compound; case; theory; remark; initial-state O 1s binding-energy shift (relative to its element's mean in the defect-free film) [eV]; initial-state O 1s binding-energy shift (relative to the same atom without the defect) [eV]
low-density a-InGaZnO4 (ρ = 5.24 g/cm³); "O atom (bonded to 1 In, 1 Ga and 1 Zn; 3.89 Å from the defect) at interstitial H (charge +1; as a hydroxyl; nearest metals Zn at 2.5 Å, Zn at 2.6 Å, Zn at 2.6 Å, In at 2.7 Å and In at 3.2 Å)"; DFT (r2SCAN); "not checked against measurements; a learned potential made the glass; includes a lasting rearrangement of the glass; without the cell's charged background, about 0.2 eV higher per unit of positive charge; with the core hole its sign may differ"; -0.06; -0.09